Computed values

HSE06 gives monoclinic La₂CdPtO₆ (#14) a calculated least direct gap of 3.27 eV, a calculated band gap with spin-orbit coupling of 3.18 eV and a calculated least direct gap with spin-orbit coupling of 3.18 eV.
HSE06 gives trigonal YbZn₂P₂ (#164) a calculated least direct gap of 1.45 eV, a calculated band gap with spin-orbit coupling of 0.51 eV and a calculated least direct gap with spin-orbit coupling of 0.98 eV.
HSE06 gives monoclinic BaVMoO₆ (#5) a calculated least direct gap of 2.65 eV.
HSE06 predicts that AgCN (R3m) has a calculated least direct gap of 4.67 eV and a calculated band gap with spin-orbit coupling of 4.08 eV.